{"formula": "LaNiBi", "sg": "F-43m", "case": "(110) surface, 11.7 Å film", "xc": "HSEsol", "remark": "doubtful: it includes the strain energy of another functional's geometry", "surface energy [J/m2]": 1.05}
{"formula": "trigonal As2 Mg2 Sr1", "sg": "P-3m1", "xc": "DFT (r2SCAN)", "formation energy [eV/atom]": -1.17}
{"formula": "monoclinic In6 Ti5", "sg": "C2/m", "case": "tantalum on the titanium site (TaTi) (site 2 of 3), 1 in every 15 substituted", "xc": "DFT (r2SCAN)", "density of states within about 0.4 eV of the Fermi level [states/eV per atom]": 0.733}
{"formula": "monoclinic Cu1 La1 Pd1 Sn2 (0 1 0) surface", "sg": "P2_1/m", "case": "6.7 Å thick film", "xc": "DFT-PBEsol", "work function [eV]": 4.02}
{"formula": "tetragonal Ca1 Hf3 Pd12", "sg": "P4/mmm", "case": "yttrium on the hafnium site (YHf) (site 1 of 2), 1 in every 6 substituted", "xc": "DFT-PBEsol", "substitution energy [eV]": 0.21}
{"formula": "Ba2TeH2", "sg": "I4/mmm", "xc": "DFT-PBEsol", "bulk modulus [GPa]": 34}
{"formula": "monoclinic Cu1 Pd1 Te4", "sg": "P2/m", "case": "selenium on the tellurium site (SeTe) (next to 1 Cu and 2 Pd), 1 in every 32 substituted", "xc": "DFT (LDA)", "density of states within about 0.4 eV of the Fermi level [states/eV per atom]": 0.528}
{"formula": "trigonal Ag5 Au3 In4", "sg": "P3m1", "case": "neutral missing silver atom (VAg) (next to 12 Ag), 48-atom simulation cell", "xc": "DFT (r2SCAN)", "density of states within about 0.4 eV of the Fermi level [states/eV per atom]": 0.292}
{"formula": "monoclinic S5 Se1 Ta2 W1", "sg": "Cm", "case": "2D sheet, layer count 1", "xc": "rVV10", "density of states within about 0.2 eV of the Fermi level [states/eV per atom]": 0.611}
{"formula": "rhombohedral As2 Cs3 K3", "sg": "R-3m", "xc": "hybrid DFT (HSE06)", "computed band gap [eV]": 0.00}
{"formula": "tetragonal Cu2 La1 O2 Te2 Y1", "sg": "P4mm", "case": "iodine on the tellurium site (ITe) (site 1 of 2), 1 in every 8 substituted", "xc": "DFT (r2SCAN)", "computed widest gap near the Fermi level [eV]": 0.989, "computed gap between filled and empty levels [eV]": 0.000}
{"formula": "trigonal Ba1 Cu2 Se2 (11-20) surface", "sg": "P-3m1", "case": "4.2 Å thick film", "xc": "HISS+SOC", "ionization potential [eV]": 4.17}
{"formula": "Cs3RbTl2Cl10", "sg": "Pmm2", "xc": "PET-MAD-S 1.6 (machine-learned potential)", "highest zone-centre vibration of the computed cell [cm⁻¹]": 300.3}
{"formula": "Heusler MnFe2Si", "xc": "PBEsol+DMFT", "largest lasting moment of a d shell in the paramagnet [μB]": 2.664, "largest instantaneous moment of a d shell [μB]": 3.010}
{"formula": "C15 PuPt2", "case": "neutral platinum-on-plutonium antisite defect (PtPu), 24-atom simulation cell", "xc": "DFT-PBEsol", "mean outward shift of the defect site's first shell of neighbours [Å]": -0.031, "largest shift of a host atom [Å]": 0.169}
{"formula": "monoclinic Co3 Ni8", "sg": "C2/m", "xc": "LDA (VWN)", "computed band gap [eV]": 0.00}